Simulation summary

- TaRu7 (P-6m2, #187): r2SCAN formation energy -0.10 eV/atom
- AgMnSbO4F2 (P2_1/c, #14): r²SCAN+U+rVV10 formation energy -1.70 eV/atom
- Sc2VTe5 (P-1): r²SCAN+rVV10 formation energy -1.01 eV/atom
- SrAg3GaSe4 (Pnma, #62): r2SCAN formation energy -0.76 eV/atom
- SrVO3 (P63/mmc): r2SCAN formation energy -3.02 eV/atom
- ReSi18N30H11 (P1, #1): r2SCAN formation energy -0.93 eV/atom
- Ba4Zn3Fe2Si3O16 (P1, #1): r2SCAN formation energy -2.62 eV/atom
- Cu2RuO4 (Imm2, #44): r2SCAN formation energy -0.88 eV/atom
- TaVGe2 (Cmcm, #63): r2SCAN formation energy -0.13 eV/atom
- MgW2CN2 (R-3m, #166): r2SCAN formation energy -0.68 eV/atom
- NiMnS2 (P-3m1, #164): r²SCAN+rVV10 formation energy -0.81 eV/atom
- Zn2AuSbO6 (P2_1/c, #14): r²SCAN+rVV10 formation energy -1.28 eV/atom
- Cu3InO6 (P2_1/c, #14): r2SCAN formation energy -0.80 eV/atom
- Li2Sc3P3S (P3m1): r2SCAN formation energy -1.60 eV/atom
- Ni2ZrS4 (P2/m): r²SCAN+rVV10 formation energy -1.00 eV/atom
- CuMgCoO3 (P2_1/m, #11): r²SCAN+U formation energy -1.69 eV/atom
- Lu4Cu4Mn3FeSc4O20 (Cm): r²SCAN+U formation energy -2.83 eV/atom
- Fe2Ni (I4/mmm, #139): r2SCAN formation energy -0.05 eV/atom
- AgMo(PO4)F2 (Cmcm, #63): r²SCAN+rVV10 formation energy -2.04 eV/atom
- BaSc2Sn3 (C2/m, #12): r2SCAN formation energy -0.68 eV/atom
- MgSb2SiTe6 (R-3, #148): r²SCAN+rVV10 formation energy -0.27 eV/atom
- TiIn2Sn (P2/m): r2SCAN formation energy -0.20 eV/atom
- La2Sc4O9 (C2/m, #12): r2SCAN formation energy -3.70 eV/atom
- Ni3OsO6 (R3): r²SCAN+U formation energy -1.19 eV/atom
- Td-WTe2: r²SCAN+rVV10 formation energy -0.12 eV/atom; vs experiment: formation enthalpy = -38 kJ/mol, or -0.131 eV/atom (single crystal, 298.15 K, fluorine combustion calorimetry)
- Cd2Sc2O5 (P-3m1, #164): r2SCAN formation energy -2.58 eV/atom
- NaBiTc2O6 (Pmn21): r²SCAN+rVV10 formation energy -1.67 eV/atom
- MgZn3S4 (I4/mmm, #139): r2SCAN formation energy -0.92 eV/atom
- Li2FeSnO4 (I-4m2, #119): r²SCAN+U formation energy -1.94 eV/atom
- RhZrTe4 (P-3m1): r²SCAN+rVV10 formation energy -0.75 eV/atom
- CaMn2Fe14O24 (C2/m, #12): r²SCAN+U formation energy -1.77 eV/atom
- ZrVTe4 (I4/mmm, #139): r²SCAN+rVV10 formation energy -0.50 eV/atom